Calculated properties

Mo((CH3)3CN)2Cl2(ads) → Mo(CH3C(CH2)(CH3)N)((CH3)3CN)Cl2(ads) + H(ads) on the Mo(110) surface precovered with 14.3 Zn atoms per nm², 1.75 nm² cell by harmonic transition-state theory on rev-vdW-DF2 (remark: this method missed its lab check on clean surfaces' barriers; an adsorbed state may be short-lived; may be too fast, as any rise to the separated fragments isn't counted) → 200 °C forward rate constant, log10(k/s⁻¹) -4.2, 300 °C forward rate constant, log10(k/s⁻¹) -1.3, 400 °C forward rate constant, log10(k/s⁻¹) 0.8
amorphous indium gallium zinc oxide with an atomic ratio of In:Ga:Zn = 3:2:1, O atom (bonded to 4 In at 2.19 to 2.24 Å), defect-free, quenched sample 7 by r2SCAN (remark: such values missed their lab check; a learned potential made the glass) → ¹⁷O quadrupolar coupling constant C_Q 2.36 MHz, quadrupole asymmetry parameter η 0.66